First-principles data

At the r2SCAN+rVV10 with HSE06 band edges level, R-3m TlBiTe2(0001) on P63/mmc MoTe2(0001) shows a valence offset (film less substrate) of 0.679 eV and a conduction offset (film less substrate) of -0.333 eV.
At the r2SCAN+rVV10 level, hexagonal Mg(0001) on tetragonal Ba2Nb5O9(001) shows a work of separation of 1.08 J/m², a shortest distance across of 2.02 Å and a contact potential of 0.749 eV.
At the r2SCAN+rVV10 level, C11b TaNi2(110) on hexagonal ZnS(0001)A [4H polytype] shows a shortest distance across of 2.11 Å and an interface dipole of -0.464 eV.
At the r2SCAN+rVV10 level, Pm-3m NdZn(111) on Fm-3m Cu(111) shows a work of separation of 2.78 J/m², a shortest distance across of 2.46 Å and a contact potential of -1.08 eV.
At the r2SCAN+rVV10 with HSE06 band edges level, a hexagonal WN(10-12)/trigonal CaMg2Sb2(0001) stack (remark: this method failed a lab check: a barrier's change between two metals on one substrate) shows an electron barrier of 0.172 eV and a hole barrier of 1.00 eV.
At the r2SCAN+rVV10 level, trigonal TiTe2(0001) on trigonal MgAl2C2(0001) (remark: this method failed a lab check: work of separation) shows a work of separation of 0.517 J/m².
At the r2SCAN+rVV10 with HSE06 band edges level, Pnma GeS(001) on F-43m InP(110) shows a valence offset (film less substrate) of 0.304 eV and a conduction offset (film less substrate) of 0.611 eV.
At the r2SCAN+rVV10 with HSE06 band edges level, Fm-3m Rb2O(100) on Fd-3m Si(100), fit 4 shows a valence offset (film less substrate) of -0.197 eV and a conduction offset (film less substrate) of 1.43 eV.
At the r2SCAN+rVV10 level, Im-3m Na(110) on P4/mbm Hf3Si2(110) shows a work of separation of 1.63 J/m², a shortest distance across of 3.01 Å and a contact potential of -1.46 eV.
At the r2SCAN+rVV10 with HSE06 band edges level, R3m GeTe(11-20) on R-3c AlF3(11-20) shows a valence offset (film less substrate) of 7.66 eV and a conduction offset (film less substrate) of -2.38 eV.
According to r2SCAN+rVV10, Ag(001) on Sn-ended SrSnO3(010) (orthorhombic perovskite structure) (remark: this method failed a lab check: a work of adhesion's change between two substrates) has a work of separation of 1.28 J/m², a work of adhesion (at most twice the metal's surface energy) of 1.28 J/m² and a contact angle of 90.7 degrees.
According to HSE06 with spin–orbit coupling, In0.3125Ga0.6875As0.25Sb0.75/GaAs0.3125Sb0.6875 on GaSb(001) has an electron barrier from the first layer into the second of 0.0184 eV, a hole barrier from the first layer into the second of -0.0308 eV, a calculated first layer's gap of 0.313 eV and a calculated second layer's gap of 0.300 eV.
According to r2SCAN+rVV10, P-6m2 NbN(10-10) on P63mc InN(11-20) has a shortest distance across of 1.97 Å and an interface dipole of 0.954 eV.
At the r2SCAN+rVV10 level, cubic BaF2(110) on zircon-type ZrSiO4(100) shows a work of separation of 0.968 J/m², a shortest distance across of 2.09 Å and an interface dipole of -2.34 eV.
At the r2SCAN+rVV10 level, body-centered cubic Na(100) on cubic ZrRh3(100) shows a work of separation of 1.51 J/m², a shortest distance across of 2.77 Å and a contact potential of -2.12 eV.
At the DFT-r2SCAN level, Zr5Ti3N8 (R-3m) shows a shear modulus of 161 GPa and a Young's modulus of 403 GPa.